Calculated properties

NiRh2In3 (space group P-3m1) / DFT (r2SCAN) (remark: metallic, and in good metals electrons carry most of the heat) / B/G ratio 3.80 / longitudinal speed of sound 4.52 km/s / shear sound velocity 1.99 km/s / average elastic wave velocity v_m 2.25 km/s / T_D 265 K / theoretical minimum κ_L 0.74 W m-1 K-1
hexagonal Hf3NiCu2Al3 (space group P-62m, No. 189) / DFT (r2SCAN) (remark: metallic, and in good metals electrons carry most of the heat) / B/G ratio 1.75 / longitudinal speed of sound 5.27 km/s / shear sound velocity 3.01 km/s / average elastic wave velocity v_m 3.34 km/s / T_D 396 K / theoretical minimum κ_L 1.0 W m-1 K-1
monoclinic Cu2HgSiTe3S (space group Cm, No. 8) / r²SCAN+rVV10 / B/G ratio 2.46 / longitudinal speed of sound 3.81 km/s / shear sound velocity 1.95 km/s / average elastic wave velocity v_m 2.19 km/s / T_D 222 K / theoretical minimum κ_L 0.50 W m-1 K-1
monoclinic Sr2PtGaN (space group P21/m, No. 11) / DFT (r2SCAN) (remark: metallic, and in good metals electrons carry most of the heat) / B/G ratio 3.00 / longitudinal speed of sound 3.33 km/s / shear sound velocity 1.60 km/s / average elastic wave velocity v_m 1.80 km/s / T_D 189 K / theoretical minimum κ_L 0.45 W m-1 K-1